DFT results

With r2SCAN meta-GGA, we obtain for tetragonal Au3 In1 Pd4 (P4/mmm, No. 123) an atomic volume of 16 Å^3/atom.

With HSE06 hybrid DFT, we obtain for orthorhombic As2 Ca10 S7 (Cmc2$_1$, No. 36) a calculated band-gap energy of 1.4 eV.

With GGA-PBEsol, we obtain for the (112) surface of tetragonal Cu2 Si2 Sr1 (I4/mmm, No. 139) a surface energy per unit area of 1.1 J m-2.

With r2SCAN meta-GGA, we obtain for cubic He1 Ni4 P12 (Im$\bar{3}$, No. 204) a formation energy per atom of -0.3 eV per atom.

With r2SCAN meta-GGA, we obtain for hexagonal Ca1 Ni3 Rh2 (P6/mmm, No. 191) a crystal density of 7.85 g/cm³, a cohesive energy of 4.58 eV per atom and a D(E$_F$) of 1.154 per eV per atom.

With r2SCAN+rVV10, we obtain for orthorhombic Cd1 Na2 Te2 (Ibam, No. 72) an atomic volume of 31 Å^3/atom.

Calculations on the (120) surface of La2Au5Ge3 (Ibam) with r2SCAN meta-GGA yield a surface energy per unit area of 0.9 J m-2.

Calculations on rhombohedral Ce2 Ir3 Os1 (R$\bar{3}$m, No. 166) with r2SCAN meta-GGA (remark: the magnetic order is undecided) yield a max. atomic moment of 0.37 Bohr magnetons, a spontaneous magnetization of 0.13 T, an absolute value of the spin polarization at E$_F$ of 23 % and an energy gain of the FM state over the most stable alternative spin configuration of 3.1 meV per magnetic atom.

With r2SCAN+rVV10, we obtain for orthorhombic Ge3 Sc2 Te1 (Cmcm, No. 63) a formation energy per atom of -0.8 eV per atom.

Calculations on triclinic Al4 B1 F1 Ga1 H1 Na8 O26 Si6 (P1, No. 1) with derived from HSE06, and from the study of self-trapping (r2SCAN, with the carrier's self-interaction removed), with any spin-orbit correction yield a calculated bandgap with any SOC correction, minus the depth of the hole polaron level of 1.58 eV.

With HSE06 hybrid DFT, we obtain for tetragonal As1 Cr1 O6 Sn1 (P4$_2$nm, No. 102) a calculated lowest direct bandgap of 3.87 eV, a crystal density of 6.15 g/cm³ and an E$_{hull}$ (compound itself excluded from the hull) of 33 meV/atom.

Calculations on Mo36N19 (Cm) with r2SCAN meta-GGA yield an elastic shear modulus of 150 GPa and a modulus of elasticity in tension of 390 GPa.